First-principles data

crystal & symmetry & case & method & remark & result \\
\hline
Ga$_{3}$As$_{2}$Sb & P31m & (10-10)-oriented surface, thickness t = 6.2 Å & HISS & - & valence band maximum below the vacuum level 5.81 eV \\
In$_{3}$GaSe$_{2}$S$_{2}$ & Cm & - & LDA & doubtful: it relaxed to a cell whose proportions differ from the given one's by over 8% & volume per atom 22.6 Å3/atom \\
TiNb3C2P2 & P3m1 & - & r2SCAN & - & lattice constant a 3.277 Å; unit cell dimension c 11.51 Å \\
Nb$_{2}$Tl$_{5}$S$_{4}$Cl$_{9}$ & Immm & Si substituting for Tl (Si$_\text{Tl}$) (6-fold site), substituted fraction x = 1/10 & DD-r2SCANH & - & calculated widest band gap in the vicinity of the Fermi level 2.331 eV; calculated ε(lowest unoccupied) − ε(highest occupied) 2.331 eV; total magnetic moment per cell 1 Bohr magnetons; maximum local spin moment 0.247 Bohr magnetons \\
ordered Ta$_{0.5}$Nb$_{0.5}$O$_{2}$ & I4$_{1}$ & neutral O vacancy (V$_\text{O}$) (site 4 of 4), relative to the pure elements, supercell of 24 atoms & r2SCAN+rVV10 & - & defect formation enthalpy ΔH$_{f}$ 6.42 eV \\
MnGaGe & P4/nmm & Rh substituting for Mn (Rh$_\text{Mn}$), substituted fraction x = 1/8 & PBEsol & - & lattice constant a 3.914 Å; unit cell dimension c 5.717 Å; avg. dopant–NN distance (12 neighbors) 2.647 Å; change in cell volume per atom 1.301 % \\
UCuBi2 & P4/nmm & (100) surface, 9.0 Å film & LDA & not the ground state & work function 4.08 eV \\
Co3Ga4 & R-3m & - & PET-OMat-S (machine-learned potential) & - & Hill shear modulus 68.09 GPa; VRH-averaged elastic modulus E 175.9 GPa; elastic stiffness c11 242.7 GPa; elastic stiffness c12 102.8 GPa; elastic stiffness c13 83.37 GPa; elastic stiffness c33 242.2 GPa \\
In$_{3}$Ga$_{2}$PSb$_{4}$ & R3m & (11-20)-oriented surface, thickness t = 8.8 Å & mBEEF & - & valence band maximum below the vacuum level 5.05 eV \\
PbSn2HgTe4 & Pmmm & Sb substituting for Sn, 1 in 8 & r2SCAN & doubtful: the cells may differ in a second way, such as a distortion that only some of them made, so their differences needn't come from the stated change & near-Fermi-level density of states (DOS, window half-width ≈ 0.4 eV) 0.248 states/eV per atom \\
Pd$_{2}$NiTe$_{4}$ & C2/m & (110)-oriented surface, thickness t = 7.6 Å & MS0 & - & near-Fermi-level density of states (DOS, window half-width ≈ 0.2 eV) 0.453 states/eV per atom \\
tetragonal spinel CuRh$_{2}$O$_{4}$ & - & - & PBEsol+DMFT & - & highest long-lived on-site d-electron moment in the paramagnetic (PM) phase 0.003 Bohr magnetons; max. d-shell μ$_{inst}$ 0.198 Bohr magnetons \\
Mg6STe4Se & C2 & - & GLLB-SC & - & calculated band gap 2.28 eV \\
Na$_{2}$GeHfSe$_{4}$ & P2/m & neutral Ge on the Hf site (Ge$_\text{Hf}$), relative to the pure elements, supercell of 32 atoms & r2SCAN & - & defect formation enthalpy ΔH$_{f}$ 4.40 eV \\
ordered Sn$_{0.125}$Ge$_{0.75}$Si$_{0.125}$ & Cm & B substituting for Si (B$_\text{Si}$), substituted fraction x = 1/4 & PBEsol & - & near-Fermi-level density of states (DOS, window half-width ≈ 0.4 eV) 0.113 states/eV per atom \\
In$_{3}$AlP$_{2}$Sb$_{2}$ & Cmm2 & - & HSE06 & - & calculated widest band gap in the vicinity of the Fermi level 0.715 eV; calculated ε(lowest unoccupied) − ε(highest occupied) 0.715 eV \\
CaCu$_{9}$Cd$_{2}$ & P4/mbm & - & r2SCAN & - & calculated band gap 0.00 eV \\
CaF2-type PtAl$_{2}$ & - & Co substituting for Pt (Co$_\text{Pt}$), substituted fraction x = 1/8 & PBEsol & - & near-Fermi-level density of states (DOS, window half-width ≈ 0.4 eV) 0.429 states/eV per atom \\
RhPS & P2$_{1}$3 & - & HSE06 & doubtful: two programs disagree under PBEsol & imaginary part of the refractive index at 589 nm 0.000 \\
Zr$_{6}$PtGe$_{2}$ & P31m & neutral Zr vacancy (V$_\text{Zr}$) (4-fold site), 27-atom host supercell & HSE06 & - & near-Fermi-level density of states (DOS, window half-width ≈ 0.4 eV) 0.714 states/eV per atom \\
Nb$_{3}$WMo$_{2}$ & - & film with its surfaces parallel to the (010) planes, thickness ≈ 8 Å, indexed as {100} in the underlying tetragonal cell & SOGGA & - & work function 3.87 eV \\
HfRuSi & Pnma & (010) surface, 8.1 Å film & vdW-DF-cx & doubtful: it includes the strain energy of another functional's geometry & surface energy γ 2.88 J/m² \\
CrSiTe$_{3}$ & R-3 & Ge substituting for Si (Ge$_\text{Si}$), substituted fraction x = 1/6 & SCAN & - & total magnetic moment per cell 18 Bohr magnetons; maximum local spin moment 3.301 Bohr magnetons \\
WTaAs$_{3}$ & C2/m & (100)-oriented surface, thickness t = 22.1 Å & r2SCAN & - & average nearest-neighbor distance 2.532 Å; geometric slab thickness excluding atomic radii 20.18 Å; minimum distance between any two atoms 2.469 Å \\
PbSnSTe & P2$_{1}$/m & (010)-oriented surface, thickness t = 6.5 Å & LAK & - & EA 3.89 eV \\
VFe$_{2}$Sn$_{2}$Pb & Cmmm & - & r2SCAN & - & ρ$_{calc}$ 8.537 g/cm³; average nearest-neighbor distance 2.711 Å; lattice constant a 5.385 Å; lattice constant b 9.793 Å; unit cell dimension c 4.479 Å; average distance from Sn to its 6 nearest neighbors 2.749 Å \\
Si$_{4}$C & I4$_{1}$/amd & Ge substituting for Si (Ge$_\text{Si}$) (next to 2 C), substituted fraction x = 1/40 & HSE06 & - & substitution energy 0.43 eV \\
cubic CdS & F-43m & vanadium substituting for Cd, substituted fraction x = 1/16 & PBEsol & doubtful: the k-mesh, or the interpolation on it, may be too coarse & total magnetic moment per cell 2.926 Bohr magnetons \\
Fe$_{6}$B$_{2}$Ge & Immm & C substituting for B (C$_\text{B}$) (next to 1 B and 8 Fe), substituted fraction x = 1/8 & HSE06 & - & near-Fermi-level density of states (DOS, window half-width ≈ 0.4 eV) 0.271 states/eV per atom; spin polarization near the Fermi level -20.67 %; total magnetic moment per cell 67.97 Bohr magnetons; maximum local spin moment 3.089 Bohr magnetons \\
Ta2CrS6 & C2/m & sheet, 1 layer & PBEsol+SOC & - & work function 5.34 eV \\
Yb$_{5}$Ag$_{3}$ & Fmmm & Hf substituting for Yb (Hf$_\text{Yb}$) (9-fold site), substituted fraction x = 1/20 & r2SCAN & doubtful & near-Fermi-level density of states (DOS, window half-width ≈ 0.4 eV) 0.618 states/eV per atom \\
NaH$_{3}$N$_{2}$C$_{2}$O$_{3}$ & P2$_{1}$/m & As substituting for O (As$_\text{O}$) (site 1 of 3), substituted fraction x = 1/12 & HSE06 & - & calculated widest band gap in the vicinity of the Fermi level 1.571 eV; calculated ε(lowest unoccupied) − ε(highest occupied) 1.571 eV; total magnetic moment per cell 1 Bohr magnetons; maximum local spin moment 0.244 Bohr magnetons \\